Formula, Theory, Ru-C bond length in the transition state (breaking bond) [Å], Modulus of the imaginary harmonic frequency of the transition structure on a rigid slab [cm⁻¹], "Q_ads^TS (Bader, net) [e]", ΔZPE‡ (forward) [eV]
reaction Ru(C2H5)Cp(CO)2* → RuCp(CO)2* + C2H5* on Ru(0001), rev-vdW-DF2, 2.49, 304, -0.93, -0.12